Compound; System; Functional; Remark; Result
amorphous mixed oxide of indium, gallium and zinc in the atomic proportions 2:3:1; O atom (neighbours Ga at 1.83 Å (which has 4 O), Ga at 1.87 Å (5 O), In at 2.06 Å (6 O)), non-defective cell, melt-quench realization 3, spectrum broadened by 1 eV, photon energies calibrated using the experimental ZnO peak; LAK with a full core hole on r2SCAN geometries; "such values missed their lab check; a learned potential made the glass"; "rising-edge energy at 0.25 Mb in the O K-edge absorption spectrum 532.57 eV; O K-edge absorption centroid position in the 528–548 eV window 538.98 eV; O K-edge XAS peak position (1st of 4 peaks) 534.5 eV; photon energy of O K-edge absorption peak 2 of 4 538.0 eV; O K-edge photoabsorption peak location (no. 3 of 4) 540.8 eV; photon energy of the 4th of 4 absorption maxima at the oxygen K edge 546.0 eV"
amorphous In-Ga-Zn oxide (In:Ga:Zn = 2:1:3); "O atom (neighbours Zn at 1.92 Å (which has 4 O), Ga at 2.07 Å (5 O), Zn at 2.24 Å (5 O), In at 2.30 Å (5 O), In at 2.34 Å (5 O); 2.88 Å from the defect) at an O vacancy (charge +2; the missing O was bonded to 3 In and 1 Zn; nearest metals In at 2.3 Å, In at 2.3 Å, In at 2.4 Å, Zn at 2.8 Å and Zn at 3.3 Å), 1 eV broadening, energy scale calibrated to ZnO's measured peak"; LAK with a full core hole on r2SCAN geometries; "such values missed their lab check; a learned potential made the glass"; "rising-edge energy at 0.25 Mb in the O K-edge absorption spectrum 531.56 eV; O K-edge absorption centroid position in the 528–548 eV window 538.55 eV; O K-edge XAS peak position (1st of 3 peaks) 533.0 eV; photon energy of O K-edge absorption peak 2 of 3 535.1 eV; O K-edge photoabsorption peak location (no. 3 of 3) 540.0 eV"
amorphous InGaZnO4 with a low mass density of 5.24 g cm⁻³; O atom (neighbours Ga at 1.81 Å (which has 4 O), Zn at 1.90 Å (4 O), Zn at 1.95 Å (4 O)), non-defective cell, melt-quench realization 6, spectrum broadened by 1 eV, photon energies calibrated using the experimental ZnO peak; r2SCAN with half a core hole; "such values missed their lab check; a learned potential made the glass"; "rising-edge energy at 0.25 Mb in the O K-edge absorption spectrum 532.30 eV; O K-edge absorption centroid position in the 528–548 eV window 539.16 eV; O K-edge XAS peak position (1st of 3 peaks) 535.7 eV; photon energy of O K-edge absorption peak 2 of 3 539.7 eV; O K-edge photoabsorption peak location (no. 3 of 3) 542.1 eV"
amorphous Ga-Zn oxide (Ga:Zn = 1:1); O atom (neighbours Ga at 1.80 Å (which has 4 O), Zn at 1.91 Å (4 O), Zn at 1.95 Å (5 O)), defect-free, quenched sample 6, 1 eV broadening, energy scale calibrated to ZnO's measured peak; r2SCAN with a full core hole; "such values missed their lab check; a learned potential made the glass"; "rising-edge energy at 0.25 Mb in the O K-edge absorption spectrum 532.13 eV; O K-edge absorption centroid position in the 528–548 eV window 538.73 eV; O K-edge XAS peak position (1st of 3 peaks) 535.0 eV; photon energy of O K-edge absorption peak 2 of 3 541.1 eV; O K-edge photoabsorption peak location (no. 3 of 3) 546.0 eV"
amorphous In-Ga mixed oxide with a molar In-to-Ga ratio of 2:1; "O atom (of a hydroxyl; neighbours In at 2.17 Å (which has 6 O), In at 2.19 Å (6 O), In at 2.24 Å (6 O); H at 1.013 Å; 1.01 Å from the defect) at interstitial H (charge +1; as a hydroxyl; nearest metals In at 2.4 Å, In at 2.6 Å, In at 2.7 Å, In at 2.7 Å and Ga at 2.9 Å), convolved with a 1 eV broadening function, energies calibrated on the observed peak of ZnO"; LAK with a full core hole on r2SCAN geometries; "such values missed their lab check; a learned potential made the glass"; "rising-edge energy at 0.25 Mb in the O K-edge absorption spectrum 533.40 eV; O K-edge absorption centroid position in the 528–548 eV window 539.59 eV; O K-edge XAS peak position (1st of 4 peaks) 534.6 eV; photon energy of O K-edge absorption peak 2 of 4 538.1 eV; O K-edge photoabsorption peak location (no. 3 of 4) 540.3 eV; photon energy of the 4th of 4 absorption maxima at the oxygen K edge 546.8 eV"
amorphous In-Zn mixed oxide with a molar In-to-Zn ratio of 2:1; "O atom (of a hydroxyl; neighbours In at 2.16 Å (which has 6 O), In at 2.17 Å (5 O), In at 2.33 Å (5 O); H at 0.990 Å; 0.99 Å from the defect) at interstitial H (charge +1; as a hydroxyl; nearest metals In at 2.6 Å, In at 2.6 Å, In at 2.7 Å, Zn at 2.8 Å and Zn at 2.9 Å), convolved with a 1 eV broadening function, energies calibrated on the observed peak of ZnO"; LAK with a full core hole on r2SCAN geometries; "such values missed their lab check; a learned potential made the glass"; "rising-edge energy at 0.25 Mb in the O K-edge absorption spectrum 533.81 eV; O K-edge absorption centroid position in the 528–548 eV window 539.30 eV; O K-edge NEXAFS peak energy (sole peak) 538.3 eV"